First-principles data

Task: estimate the transition-state theory on rev-vdW-DF2//r²SCAN+rVV10 result for MoOCl4 adsorbed on amine-functionalized monoclinic HfO2(001) bearing 3.8 bridging NH2 and 3.8 bridging OH groups per square nanometer (surface cell area 1.06 nm²) (remark: not checked against measurements; the slab has a lower form).
Answer: molecular desorption activation energy from the local Arrhenius slope at 250 °C 0.84 eV, log10 of the first-order rate constant for molecular desorption in s⁻¹ at 150 °C 8.1, log10 of the first-order rate constant for molecular desorption in s⁻¹ at 250 °C 10.0, log10 of the first-order rate constant for molecular desorption in s⁻¹ at 350 °C 11.3 and log10 of the first-order rate constant for molecular desorption in s⁻¹ at 450 °C 12.2